* low-cristobalite SiO$_2$(101) with 4.9 single silanol groups per square nanometre, reaction O-Mn(iPr-amd)* + NH3 → O-Mn(NH2)* + HiPr-amd (co-reactant's ligand exchange; following O-H* + Mn(iPr-amd)2 → O-Mn(iPr-amd)* + HiPr-amd; the grafted Mn is bonded to one O and one OH of the surface; iPr-amd = N,N'-diisopropylacetamidinato), periodic surface cell, 1.63 nm²: transition-state theory on ωB97M-V//r²SCAN+rVV10 (remark: r2SCAN+rVV10 missed its lab check on barriers; a barrierless path may exist) log10 of the rate constant in s⁻¹ from the adsorbed state at 400 °C 5.6